First-principles data

We ran scalar-relativistic r2SCAN on an isolated Ne⁰–Ag⁰ atom pair (lowest electronic state found, interaction energy divided by the bare nuclear Coulomb repulsion) (remark: not checked against measurements) and found that its Coulomb screening function at an internuclear distance of 0.5 Å is 0.0689, its Coulomb screening function at an internuclear distance of 0.6 Å is 0.0462, its Coulomb screening function at an internuclear distance of 0.7 Å is 0.0319, its Coulomb screening function at an internuclear distance of 0.8 Å is 0.0225, its Coulomb screening function at an internuclear distance of 0.9 Å is 0.0162 and its Coulomb screening function at an internuclear distance of 1 Å is 0.0116.
When the reaction C5H7O2* + H2 → Hacac + H* at a full inhibitor layer of acetylacetone (enol) (bound by Hacac → C5H7O2* + ½ H2; 2.5 per nm²) on clean (0001) surface of ruthenium (lateral cell area 1.57 nm², under 10 Pa of gas) is calculated with transition-state theory on r2SCAN+rVV10 (remark: this method missed its lab check on layers' densities and losses; the adsorbed molecule has a nearly broken bond; the loss may only thin the layer; with estimated vibrations), the log10(r_net / s⁻¹) per site at 150 °C, competing reactions neglected is -11.5, the log10(r_net / s⁻¹) per site at 250 °C, competing reactions neglected is -7.3, the log10(r_net / s⁻¹) per site at 350 °C, competing reactions neglected is -4.5 and the log10(r_net / s⁻¹) per site at 450 °C, competing reactions neglected is -2.5.
When N on O's site next to Si on In's site in bixbyite In2O3 [Ia-3] (charge +1, spin 1/2, on the In site with 6 O at a mean 2.19 Å, about C1 symmetry, nucleus: In with 1 N at 2.12 Å and 4 O at 2.17 to 2.22 Å, 2.12 Å from the atom with the most spin) is calculated with HSE06 hybrid DFT (remark: this charge is never the stable one), the Voronoi spin population of the atom is -0.005 electrons, the spin-up minus spin-down s occupation in the atom's PAW sphere is -0.010 electrons, the site-projected net spin of p character (PAW sphere) is -0.006 electrons and the d-orbital spin population in the atom's PAW sphere is 0.003 electrons.
When NH adsorbed on bare NiAl(110) (coverage 1.08 per nm², intact) is calculated with r2SCAN+rVV10, the shortest adsorbate–surface N–Ni distance is 1.96 angstrom, the shortest adsorbate–surface N–Al distance is 1.88 angstrom and the maximum change in N–H bond length upon adsorption is -0.026 angstrom.
When CaSi2 [R-3m] is calculated with PBEsol + defect scattering theory (remark: not checked against measurements), the vacancy resistivity per at.% of Ca in excess of stoichiometry, dilute limit, for vacant 6c Si Wyckoff sites with closest neighbor Si at 2.38 Å is 200 micro-ohm cm.
We ran r2SCAN on HSE06 geometries on an As-on-Al substitution (AsAl) in α-Al2O3 [R-3c, rhombohedral] (charge -3, spin 1/2, about C1 symmetry, nucleus: O with 3 Al at 1.81 to 1.85 Å and 1 As at 1.99 Å, 1.99 Å from the atom with the most spin) (remark: this charge is never the stable one) and found that its ¹⁷O NQCC is -1.45 MHz and its Voronoi spin population of the atom is 0.074 electrons.
When hydridodimethylaluminium adsorbed on bare TiN(100) (1.16 nm² cell) is calculated with rev-vdW-DF2//r2SCAN+rVV10 (remark: not checked against measurements), the non-dissociative adsorption energy (negative if bound) is -2.23 eV.
We ran HSE06 on r2SCAN geometries on a Zn atom (bonded to 4 O; to 3 O without the defect; 3.08 Å from the defect) at an O vacancy holding one H (charge -1; as H on metal; the missing O was bonded to 2 Ga and 1 Zn; nearest metals Ga at 1.9 Å, Zn at 2.1 Å, Ga at 2.7 Å, Ga at 3.1 Å and Zn at 3.4 Å) in InGaZnO4 in the amorphous phase (remark: such values missed their lab check; a learned potential made the glass; it may ionize in a larger cell; metals trap two of the electrons, and in HSE06 such forms are almost never as stable as charge +1) and found that its nuclear quadrupole coupling constant C_Q of ⁶⁷Zn is 43.2 MHz.
When the reaction [C2F3O2]* + Ru(tmm)(CO)3 → [C2F3O2]Ru(tmm)(CO)2* + CO (Ru(tmm)(CO)3 = tricarbonyl(trimethylenemethane)ruthenium) at a full inhibitor layer of CF3COOH (bound by CF3COOH + OH* → C2O2F3* + H2O; 3.4 per nm²) on amorphous SiO2 surface with an OH density of 4.1 nm⁻² (lateral cell area 1.45 nm², under 10 Pa of gas) is calculated with transition-state theory on HSE06-D3(BJ)//r2SCAN+rVV10 (remark: not checked against measurements; one patch of a glass that a learned potential made; the slab has a lower form; with estimated vibrations), the Arrhenius activation energy of the gaseous product's desorption step, 250 °C is 0.34 eV and the log10[k_des(product) (s⁻¹)] at 250 °C is 11.9.
When the aqueous [Sn(OH)3(H2O)3]⁺ ion (geometry: octahedral, multiplicity: 1) is calculated with ωB97M-V/SMD//B3LYP-D4 with no outer waters, the highest occupied MO energy is -11.311 eV, the lowest unoccupied MO energy (orbital may be spatially diffuse) is 0.005 eV, the implicit solvation energy is -367.6 kJ/mol and the dipole moment about the center of mass is 7.59 D.
We ran r2SCAN meta-GGA on In2O3 (space group Ia-3) with 6.25% of the In atoms replaced by Tl (1.9×10²¹ cm⁻³) (r2SCAN cell dimensions of the dopant-free crystal, periodic neutral dopants on 6-coordinate sites with O ligands, local point group 2, spin-orbit effects excluded) (remark: not checked against measurements; another form is close in energy, and other methods may prefer it) and found that its doping shift ΔE_v of the lowest-energy component of the split VB edge is -0.003 eV, its SW of the lowest VBM sublevel is 74 %, its energy shift upon doping of the second-lowest component of the split valence band maximum is 0.089 eV and its Bloch spectral weight of the second level of the split VBM in order of increasing energy is 22 %.
We ran optB88-vdW//rev-vdW-DF2 on cyclo[C(CH3)CH2CH2CH2CH] adsorbed on Sc/Si-terminated ScSi(010) (axes c < a < b) (remark: the same calculation in rev-vdW-DF2 missed its lab check on binding energies; the program warned about an electronic state) and found that its harmonic-oscillator adsorption free energy at 10 Pa, 200 °C is 0.30 eV, its harmonic-oscillator adsorption free energy at 10 Pa, 300 °C is 0.56 eV and its harmonic-oscillator adsorption free energy at 10 Pa, 400 °C is 0.81 eV.
We ran PBE0-D3(BJ)//ωB97X-D3(BJ) on the gas-phase dissociative ionization e⁻ + SiMe3(dmp) → SiMe2(dmp) + CH3⁺ + 2 e⁻ (dmp: 3-dimethylaminopropyl) (remark: not checked against measurements) and found that its thermodynamic threshold (T = 0 K) is 13.73 eV.
When the reaction N-H* + Ru(EtCp)(dmpd) → N-Ru(dmpd)* + EtCpH (Ru(EtCp)(dmpd) = (2,4-dimethylpentadienyl)(ethylcyclopentadienyl)ruthenium) at a full inhibitor layer of acetic acid (bound by AcOH + NH2* → C2H3O2* + NH3; 4.3 per nm²) on a-Si3N4 slab terminated by NH2 (4.3 nm⁻²) and NH (4.3 nm⁻²) (1.16 nm² supercell) is calculated with optB88-vdW//r2SCAN+rVV10 (remark: not checked against measurements; a spectator ligand has slipped on or left its metal; its edge-sharing tetrahedra may be unusually reactive; one patch of a glass that a learned potential made; the slab has a lower form), the ΔE‡ relative to the separated reactants is 2.18 eV, the reaction barrier from the adsorbed state is 3.38 eV, the shift of the transition-state energy by the inhibitor, inhibited less uninhibited surface, each at its best site is 1.35 eV and the reaction energy to the adsorbed products, relative to the separated reactants is 2.05 eV.
When the gas-phase dissociation BMe2(O2CH)⁻ → BMe2 + O2CH⁻ is calculated with ωB97M-V//ωB97X-D3(BJ) (remark: not checked against measurements; the ion is at best metastable), the 0 K dissociation energy is 2.09 eV.
When the etch step (*Ge)(*GeH)(*Si)SiF + HF(g) → (*GeH)(*Si)SiF2 + *GeH (HF breaking the Si-Ge back bond) on Si0.5Ge0.5(100)-(2×1):H (one H per dimer atom) (Si site, nearest neighbors before the step: F 1.61 Å, Si 2.36 Å, Ge 2.39 Å, Ge 2.46 Å, bond broken: 2.39 Å, cell area: 1.22 nm²) is calculated with rev-vdW-DF2//r2SCAN+rVV10 (remark: not checked against measurements; one random arrangement of the alloy), the E_ads of the reactant (negative if bound) is -0.35 eV and the reaction energy from separated reactants to product is -0.54 eV.
We ran HSE06 hybrid DFT on a Fe-on-Zr substitution (FeZr) in monoclinic ZrO2 [P2_1/c, monoclinic] (charge -1, spin 5/2, about C1 symmetry, nucleus: O with 1 Fe at 1.97 Å and 2 Zr at 2.07 to 2.14 Å, 1.97 Å from the atom with the most spin) and found that its principal component of A(¹⁷O) with the smallest absolute value is -9.60 MHz, its ¹⁷O principal hyperfine coupling constant (middle by magnitude) is -12.1 MHz, its oxygen-17 hyperfine interaction tensor eigenvalue farthest from zero is -18.1 MHz and its A_iso^core(¹⁷O) is 3.70 MHz.
We ran r2SCAN+rVV10 on pseudomorphic copper on gold (110) (remark: this method missed its lab check on wetting; two layers have merged into one denser, buckled layer) and found that its film growth energy per atom for monolayer 3, referenced to the relaxed bulk metal is -0.07 eV.
When Pca2₁ ZrO2 with 12.5% Sn on the cation sites (at zero stress, one Zr28Sn4O64 SQS realization, spatially uniform switching, roles of polar and spacer layers exchanged) is calculated with HSE06 on r2SCAN+rVV10 geometries (remark: not checked against measurements; may be too low, as this method's own top may lie elsewhere; another path to the same state is lower), the ΔE_sw (switching barrier) is 8.2 meV per formula unit.
We ran DFT-LDA on the non-polar Pbcn phase of HfO2 with 12.5% of the cations replaced by Sn (stress-free, Hf28Sn4O64 SQS supercell, one configuration) (remark: not checked against measurements) and found that its theoretical band gap (counting any defect levels) is 4.2 eV.
When the reaction N-H* + GaMe3 → N-GaMe2* + CH4 (first ligand exchange) on Si(100)-2×1 slab with one NH2 on every dimer atom on one side of the row and one H on every dimer atom on the other (1.18 nm² supercell) is calculated with HSE06-D3(BJ)//r2SCAN+rVV10 with a CCSD(T) cluster correction (remark: not checked against measurements), the E_ads before reaction (negative = bound) is -1.06 eV, the E_rxn (non-interacting reactants to non-interacting products) is -1.55 eV, the relative energy of the adsorbed product state before desorption (separated reactants = 0) is -1.73 eV and the desorption energy E_des of the gaseous product is 0.18 eV.
When the reaction TaCp(CO)4(g) + 3 Al(C2H5)3(g) → Al3Ta(s) + CpH(g) + 9 C2H4(g) + 4 CO(g) + 4 H2(g) is calculated with ωB97M(2) with measured sublimation enthalpies and rev-vdW-DF2's formation energy of the solid (remark: the same calculation in ωB97M-V missed its lab check), the ΔH_r at 298 K is 9.28 eV.
We ran HSE06 on HSE06+D3(BJ) geometries on an O atom (bonded to 2 Hf at 1.94 to 1.99 Å with an angle of 110°; 0.0 Å from the defect's centre; 1.2 Å into the amorphous HfO2 from the interface) at an O dangling bond (backed by two Hf) (charge -1; 1.2 Å into the amorphous HfO2 from the interface) in a stack of a-HfO2/ML-MoS2 (remark: one small model of the interface) and found that its ground-state intrinsic atomic orbital charge q_IAO of O is -0.76 e.
When the gas-phase reaction SiF3CH3 → SiF3CH2 + H is calculated with a collision-limit estimate on PBE0-D3(BJ) with Lindemann falloff (remark: not checked against measurements), the log k upper limit (base 10, k in s⁻¹) at 300 °C and 100 Pa N2 is -20.6.
We ran B2GP-PLYP-D3(BJ)//ωB97X-D3(BJ) on the gas-phase dissociative electron attachment e⁻ + n-C3F7OCH3 → CH3OCFCF2CF3⁻ + F (parent molecule: heptafluoropropyl methyl ether) (remark: not checked against measurements) and found that its thermodynamic threshold (T = 0 K) is 3.53 eV.
When the band of the bend of OH bonded to Al (mixed with the torsion of OH2 bonded to Al; the higher in wavenumber of 2 such; 5 modes per cell) on AlN(0001), with OH on three in four of the top Al atoms and H2O on the rest (1.0 nm² cell) is calculated with rev-vdW-DF2 (remark: not checked against measurements; the slab has an unscreened polarization field), the I_IR per cell (E ⊥ surface) is 84 km/mol.
When a Mn-on-Ti substitution (MnTi) in anatase (TiO2) (most stable geometry for each charge state) is calculated with HSE06 hybrid DFT (remark: the supercell may bias an open shell's anisotropy; not checked against measurements), the strain derivative of the formation energy in charge state 0 under tensile biaxial strain in the (001) plane is 13 meV/% and the dE_f/dε (uniaxial stress ∥ [100], tensile ε > 0, q = 0) is 5 meV/%.
We ran r2SCAN on r2SCAN+rVV10 geometries on one Ar atom in Si2N2O glass (bottleneck in one glass model, ring made of 5 Si, 4 N and 1 O atoms, centred 2.05 Å from the nearest unperturbed host atom, closest guest–host contact Ar–Si at 2.43 Å) (remark: not checked against measurements; a learned potential made the glass) and found that its E_a for permeation (highest transition state on the easiest route through the glass vs. the free gas) is 5.13 eV and its migration energy E_m (deepest site to the peak of the lowest-barrier path across the glass) is 4.33 eV.
When Cu migration by the vacancy mechanism in CoSi2 [Fm-3m] (on Si's site, paired with a vacancy of Si, rich limits set by the pure elements or spontaneous vacancies, ignoring other compounds) is calculated with PBEsol on r2SCAN geometries (remark: the same calculation in r2SCAN missed its lab check; a structure wasn't relaxed in its final electronic state; diffusion in real samples may be far faster), the activation energy of diffusion with equilibrium vacancies, Co-rich is 3.00 eV and the activation energy of diffusion with equilibrium vacancies, Si-rich is 3.87 eV.
We ran r2SCAN meta-GGA on a vacancy of Ga next to interstitial H in β-Ga2O3 [C2/m] (charge -1, at a 4-fold site of Ga, Cs symmetry, local vibrational mode: the highest of 2, mainly a stretch of O-H) and found that its fraction of the mode's kinetic energy localized on the defect's H atom is 0.94 and its modal KE fraction (O neighbour, 0.97 Å from defect H) is 0.06.
When Al on Ge's site next to As on Ge's site in diamond-cubic Ge [Fd-3m] (at the measured lattice, charge 0, atom: Ge with 1 Al at 2.44 Å and 3 Ge at 2.44 to 2.45 Å, 2.4 Å from the defect) is calculated with r2SCAN ΔSCF (remark: such values missed their lab check; one k-point can split like atoms by about 0.3 eV), the ΔBE(Ge 2p) vs. defect-free bulk is -0.38 eV, the initial-state term of ΔE_B(Ge 2p) (defective minus perfect crystal) is -0.38 eV and the final-state contribution to the Ge 2p core-level shift relative to the perfect crystal is 0.00 eV.
When the CH3NCH adsorbate on the mixed molybdenum/nitrogen termination of beta-Mo2N(001) is calculated with RPBE//rev-vdW-DF2 (remark: the same calculation in rev-vdW-DF2 missed its lab check), the formation energy (gas-phase references: CH4, NH3, H2) is 2.33 eV.